Calculated properties

r2SCAN run on amorphous In-Ga-Zn oxide (In:Ga:Zn = 2:3:1), O atom (bonded to 2 In, 1 Ga and 1 Zn; 2.15 Å from the defect) at an O vacancy with one H 6.0 Å away (charge -1; as H on metal; the missing O was bonded to 1 In and 2 Ga; the metals nearest to the vacant site are In at 2.0 Å, Zn at 2.3 Å, Ga at 2.5 Å, Ga at 3.0 Å and In at 3.1 Å) (remark: such values missed their lab check; a learned potential made the glass; it may ionize in a larger cell; metals trap two of the electrons, and in HSE06 such forms are almost never as stable as charge +1) finished: ¹⁷O quadrupolar coupling constant C_Q = 3.50 MHz, quadrupolar asymmetry = 0.27
r2SCAN run on low-density amorphous InGaZnO₄ (5.24 g/cm³), O atom (bonded to 2 In and 1 Ga; 2.89 Å from the defect) at an O vacancy (charge +2; the missing O was bonded to 1 In and 2 Ga; nearest metals Ga at 2.0 Å, In at 2.6 Å, Zn at 2.8 Å, Ga at 2.8 Å and Ga at 3.2 Å) (remark: such values missed their lab check; a learned potential made the glass; includes a lasting rearrangement of the glass) finished: ¹⁷O quadrupolar coupling constant C_Q = 5.19 MHz, quadrupolar asymmetry = 0.30
r2SCAN run on amorphous In-Ga-Zn-O (In:Ga:Zn = 2:1:3), O atom (bonded to 1 In, 1 Ga and 1 Zn; 3.18 Å from the defect) at interstitial H (charge +1; as a hydroxyl; nearest metals Zn at 2.4 Å, In at 2.7 Å, In at 2.7 Å, Zn at 2.9 Å and Zn at 3.0 Å) (remark: such values missed their lab check; a learned potential made the glass) finished: ¹⁷O quadrupolar coupling constant C_Q = 4.44 MHz, quadrupolar asymmetry = 0.81
r2SCAN run on a-GaZnO (Ga:Zn = 2:1), O atom (bonded to 2 Ga and 1 Zn; 3.19 Å from the defect) at interstitial H (charge -1; as H on metal; nearest metals Zn at 1.6 Å, Ga at 1.9 Å, Ga at 2.9 Å, Ga at 2.9 Å and Ga at 3.0 Å) (remark: such values missed their lab check; a learned potential made the glass; usually not the lowest form at this charge) finished: ¹⁷O quadrupolar coupling constant C_Q = 5.55 MHz, quadrupolar asymmetry = 0.46